Computed values

At the rev-vdW-DF2 level, a sheet of Ge2SeTe (P21/m) (2 layers) (remark: doubtful: the cells may differ in a second way, such as a distortion that only some of them made, so their differences needn't come from the stated change) shows a VBM depth below vacuum of 4.46 eV.

According to PBE+D3(BJ), Sb substituting for Se in Sc2CuS3Se (P-6m2) (1 in 4) has a lattice parameter a of 3.765 Å, a lattice parameter c of 11.98 Å, a mean distance between the dopant and its 6 nearest neighbours of 2.887 Å and a change in average atomic volume of 0.662 %.

At the DFT-PBEsol level, Na2BrCl (P4/mmm) shows a V/N of 24.0 Å^3/atom.

At the DFT-PBEsol level, the (100) surface of FePd2Ni4 (C2/m) (8.5 Å film) shows an electron work function of 4.82 eV.

According to DFT-PBE, rhombohedral Sc₂InGaO₆ (R3) (remark: doubtful: it includes the strain energy of another functional's geometry) has a formation energy per atom of -2.56 eV atom⁻¹.

At the DFT-PBE level, the (110) surface of K (Im-3m) (11.1 Å film) shows a DOS within ~0.2 eV of EF of 0.840 states/eV per atom.

According to DFT (LDA), tetragonal Mg₃H₂Cl₄ (I4/mmm) has a hole eff. mass (directional harmonic avg.) of 0.835 m_e.

At the DFT-PBEsol level, a neutral missing antimony atom (site 3 of 3) in rhombohedral In₄AsSb₃ (R3m) (supercell size: 32 atoms, reference: pure elements) shows a formation energy E_f of 2.09 eV.